Computed values

compound, space group, method, remark, formation energy [eV/atom]
La4Ti3O12 (lanthanum titanium oxide), "R-3, No. 148", LAK, doubtful: it includes the strain energy of another functional's geometry, -3.7